Li₂ZnSnSeTe₃ in Cm / optB88-vdW / calculated E_gap: 0.44 eV